At the PBEsol+DMFT level, tetragonal vanadium iron germanide (V4Fe5Ge) in #123 shows a calculated band gap of 0.00 eV.